Calculated properties

Calculations on hafnium titanate (space group Pmn2₁) with PET-OMAD-S (machine-learned potential) yield a V/N of 18 A^3/atom.